{"formula": "C6H16Br4N2Pb", "sg": "P21/c, #14", "xc": "r2SCAN+rVV10", "average net Bader charge per N atom [e]": -1.14, "average net Bader charge per H atom [e]": 0.22, "average net Bader charge per Pb atom [e]": 1.19, "average net Bader charge per C atom [e]": 0.04, "average net Bader charge per Br atom [e]": -0.68}
{"formula": "Cs2UF6", "sg": "P-3m1, #164", "xc": "r2SCAN+U", "average net Bader charge per Cs atom [e]": 0.93, "average net Bader charge per U atom [e]": 2.80, "average net Bader charge per F atom [e]": -0.78}
{"formula": "Mn3Co", "sg": "P4/mmm, #123", "xc": "r2SCAN", "average net Bader charge per Mn atom [e]": 0.18, "average net Bader charge per Co atom [e]": -0.55}
{"formula": "MgIr4Ge6", "sg": "I-42m, #121", "xc": "r2SCAN", "average net Bader charge per Mg atom [e]": 1.64, "average net Bader charge per Ir atom [e]": -1.06, "average net Bader charge per Ge atom [e]": 0.43}